Computed values

TaC (tantalum(IV) carbide) in Fm-3m, oxygen trapped by the tantalum vacancy, 5 Ta neighboring O, with off-lattice displacement of host C / r2SCAN / closest O-Ta contact 2.20 Å / O offset from the closest perfect-lattice C position (a vacancy) 0.17 Å / shortest O–V_Ta distance 2.4 Å